DFT-r2SCAN predicts that MoGaSb [P4/nmm, #129] has a density of 8.92 g/cm3, a cohesive energy of 3.82 eV/atom and a total density of states (TDOS) at EF of 0.102 per eV per atom.